Calculated properties

germanium(IV) nitride (Ge3N4) in P6_3/m, β-Si3N4 structure, (0001)[-12-10] shear, other stress components relaxed by DFT (r2SCAN) => shortest Ge-N distance (among the unstrained crystal's neighbours, at the highest stress) 1.82 Å, longest Ge-N distance (among the unstrained crystal's neighbours, at the highest stress) 1.90 Å